compound & symmetry & functional & largest atomic magnetic moment [μ_B] & volume magnetization μ$_{0M}$ [T] & absolute value of the spin polarization at E$_F$ [%] & FM stabilisation energy against the most favourable competing order [meV per magnetic atom] \\
\hline
Fe$_2$CoNi & P2/m & DFT-r2SCAN & 3.11 & 2.21 & 35 & 50 \\